## monoclinic hafnium oxide in P2$_1$/c, Ta-La pair (Ta$_{Hf}$–La$_{Hf}$), charge 0, atom: Ta with 7 O at 1.93 to 2.24 Å, part of the defect
HSE06 ΔSCF on r2SCAN geometries results
remark: such values missed their lab check, which had only other elements; the frozen core may make Ta's shifts 10 to 20% too large
core-level Ta 4f binding-energy shift (relative to Ta on Hf's site at charge +1): -0.38 eV